beta-Ga2O3 [C2/m], +1.5% biaxial strain in the (010) plane by GGA-PBEsol → largest Ga–ligand distance in the first coordination shell 2.085 Å, out-of-plane strain normal to (010) -0.844 %